DFT results

| crystal | space group | system | theory | volume [Å³ per atom] |
|---|---|---|---|---|
| IrCo6Ni5 | Cmmm | under uniaxial strain of +4.5% in the [001] direction | r²SCAN | 11.2 |
| ZrHf2S | Cmcm | - | PET-OMat-S (machine-learned potential) | 19.2 |
| Zn8SeTe7 | Fmm2 | - | r²SCAN | 27.8 |
| InSbSe2 | C2/m | - | SOGGA | 29.1 |
| Pb7SnS8 | Fm-3m | - | GGA-PBEsol | 25.3 |
| hexagonal Mn3Ge | - | under uniaxial strain of +0.75% in the [0001] direction | GGA-PBEsol | 11.5 |
| SeS | P1 | +2% biaxial strain in the (001) plane | HSE06+D3 | 30.1 |
| Sc2Rh6B | Fm-3m | - | r²SCAN | 14.1 |
| TaNb3B4 | Pm-3m | -0.8% uniaxial strain along [110] | r2SCAN+D3(BJ) | 12.0 |
| TaIr2Co | Amm2 | - | HSE | 13.8 |
| Rb2TlAs | Amm2 | - | CAM-B3LYP | 40.4 |
| Au9AgIn2 | I4/mmm | I4/mmm atomic arrangement with 56% mixed pairs | r²SCAN | 18.1 |
| Ag2Zn2AlGaSe6 | P1 | - | r²SCAN | 24.1 |
| RbInI4O12 | C2 | - | MACE-MPA-0 (machine-learned potential) | 19.3 |
| ZrPd8 | I4/mmm | at 8 GPa | PET-MAD-S 1.6 (machine-learned potential) | 14.8 |
| Lu2ScAlO6 | C2/m | under uniaxial strain of -1.5% in the [010] direction | r²SCAN | 11.0 |
| Cr2Hf2C3 | R3m | - | r²SCAN | 11.4 |
| Y3SiC | Pm-3m | - | r²SCAN | 22.1 |
| K2TeBr4I2 | C2/m | - | PET-MAD-S 1.6+D3(BJ) (machine-learned potential) | 36.2 |
| RuRh2Al3 | P-3m1 | - | HSE | 13.0 |
| BaTiSe3 | P6_3/mmc | - | PET-OMAD-S (machine-learned potential) | 24.8 |
| Sc5Sb4Se | I4/m | under uniaxial strain of -0.75% in the [100] direction | r²SCAN | 24.4 |
| SnSi4Ge4C | Cm | +0.75% biaxial strain parallel to (100) | PET-OMat-S (machine-learned potential) | 20.6 |
| InSc4N5 | R-3m | - | PET-OMat-S (machine-learned potential) | 11.8 |